Computed values

compound, symmetry, functional, remark, ω_max(Γ) [cm-1]
Nb5Al3, Cmmm, DFT (PBEsol), without LO-TO splitting, 332
rhombohedral TiLaAs₂, R3̄m, HSE06 hybrid DFT, without LO-TO splitting, 264
trigonal ZnHg₅Se₂Te₄, P3m1, PET-OMAD-S (machine-learned potential), without LO-TO splitting, 183
tetragonal MgCu₂SiS₄, I4̄2m, DFT (PBEsol), without LO-TO splitting, 499